compound, case, functional, remark, "formation energy of the O-deficient interface from the stoichiometric one, referenced to O2 at 0 K without correction [eV per O removed]"
a shorted capacitor of polar (Pca21) ZrO2 (001) between W(110) electrodes, "8 cation planes thick, bcc W strained to fit the film, abrupt single-domain model, polarization counted from cubic fluorite, with 1/2 O removed for each outermost cation at its top interface, polarized away from the top interface", LDA on r²SCAN+rVV10 geometries, not checked against measurements; includes any change in the interface's reconstruction, 4.60
a shorted capacitor of polar (Pca21) Hf0.5Zr0.5O2 (001) between RuAl(110) electrodes, "8 cation planes thick, ordered alloy, CsCl-type RuAl strained to fit the film, abrupt single-domain model, polarization counted from cubic fluorite, with 1/2 O removed for each outermost cation at its top interface, polarized away from the top interface", PBEsol with a finer k-mesh on r²SCAN+rVV10 geometries, not checked against measurements; includes any change in the interface's reconstruction, 3.63